r²SCAN+rVV10 run on pyridine adsorbed on hydroxylated tetragonal SrTiO3(001), SrO-ended, with 3.3 OH that bridge two Sr and 3.3 lattice OH per nm², coverage 0.83 per nm², intact (remark: the real surface's reconstruction is left out; the surface is metastable, as it has a lower form) finished: shortest bond from adsorbate N to surface Sr = 2.83 Å